DFT results

| Compound | Space group | System | Functional | Remark | Result |
|---|---|---|---|---|---|
| orthorhombic Hf₂O₈SiZr | Pmm2, #25 | - | RPBE | - | computed smallest direct gap 1.759 eV |
| W4GaTe8 | F-43m | - | LDA | doubtful: the average over energy may be far from the value at the Fermi level itself, and can even change the other way | D(E) averaged from about 0.4 eV below to about 0.4 eV above EF 0.404 states/eV per atom |
| O'3-NaNiO₂ | - | - | vdW-DF2 | not the ground state | magnetic moment 0.00 μB per atom |
| SnSb2Se2Te2 | R3m | - | LDA | - | ΔEf -0.21 eV per atom |
| IrPtSi2 | Pmn21 | +4.5% shear strain between [010] and [100] | PBE | - | D(E) averaged from about 0.2 eV below to about 0.2 eV above EF 0.130 states/eV per atom |
| GaTe | - | freestanding sheet, isotropic in-plane strain of +2.4% | revTPSS | - | valence band maximum below the vacuum level 5.31 eV |
| tetragonal FeO₆Sr₂Ta | P4/mmm, #123 | uniaxial strain ∥ [100]: +1.6% | LDA | - | magnetic moment 0.37 μB per atom |
| MnFe2Co | P2/m | -2% biaxial strain in the (001) plane | PBE | - | D(E) averaged from about 0.2 eV below to about 0.2 eV above EF 1.288 states/eV per atom; spin polarisation of the electronic states near the Fermi level 29.27 %; largest local magnetic moment (spin contribution) 2.257 μB; energy difference ΔE with respect to the unstrained lattice 9.740 meV atom⁻¹; average in-plane normal stress (+ tensile, − compressive) -6.863 GPa |
| Hf2Nb3N5 | R-3m | on the lattice of Hf2Zr3N5 | PBEsol | doubtful | D(E) averaged from about 0.2 eV below to about 0.2 eV above EF 0.421 states/eV per atom |
| orthorhombic CoGe₃Sc₃ | Pnma, #62 | - | PBE | - | largest local magnetic moment (spin contribution) 0.000 μB |
| rhombohedral Al₂LaO₆Sc | R32, #155 | - | SevenNet-0+D3(BJ) (machine-learned potential) | - | mean atomic volume 10.3 Å^3/atom |
| SnSiTe | P4/nmm | +1.6% biaxial strain in the (001) plane | rVV10 | - | mean atomic volume 27.1 Å^3/atom |
| monoclinic AsGaInSb | Pm, #6 | under +1.5% shear between [100] and [010] | PBE | - | average nearest-neighbor distance ⟨dNN⟩ 2.617 angstrom; minimum first-shell distance around In 2.658 angstrom; distance from indium to the furthest atom in its first coordination sphere 2.827 angstrom |
| HfNbN2 | Cm | -1% biaxial strain in the (001) plane | r2SCAN | - | mean atomic volume 11.1 Å^3/atom |
| rhombohedral KNbSe₃ | R3m, #160 | - | PBE | - | ΔEf -0.80 eV per atom |
| ScInN2 | P4/mmm | +1% uniaxial strain along [001] | HSEsol | - | computed energy gap 1.69 eV |